Computed values

| Compound | Symmetry | Case | Theory | Remark | Average strain perpendicular to the loading direction [%] |
|---|---|---|---|---|---|
| CdZn4SSe4 | No. 160 | ε_[0001] = -0.75%, uniaxial | DFT-PBE | - | 0.199 |
| TiSi3O8 | No. 160 | ε_[1-100] = -1.5%, uniaxial | DFT-PBEsol | - | 0.512 |
| SnPtSe4 | No. 164 | ε_[11-20] = +0.5%, uniaxial | PBE+D3(BJ) | - | -0.228 |
| Mo3ReS8 | No. 187 | ε_[1-100] = -1.5%, uniaxial | PBE+D3(BJ) | - | 0.272 |
| Tl2In2IClBr2 | No. 99 | ε_[110] = -3.6%, uniaxial | DFT-PBE | - | 0.898 |
| InGaSe2 | No. 156 | ε_[11-20] = -3%, uniaxial | rev-vdW-DF2 | - | 0.734 |
| NbRuB | No. 189 | ε_[11-20] = +3%, uniaxial | DFT-PBE | - | -0.929 |
| CdZnSeTe | No. 156 | ε_[11-20] = +2.4%, uniaxial | DFT-PBEsol | - | -0.798 |
| Zr3TiZn8 | R3m | +1.5% uniaxial strain along [0001] | DFT-r2SCAN | - | -0.406 |
| TiNiSi-type MnNiGe | - | ε_[010] = +3.6%, uniaxial | DFT-PBE | doubtful | -1.443 |
| Al3As2Sb | No. 119 | ε_[001] = -1.5%, uniaxial | DFT-r2SCAN | - | 0.492 |
| MnCoPd3Ni3 | No. 115 | ε_[001] = -2%, uniaxial | DFT-PBEsol | - | 0.786 |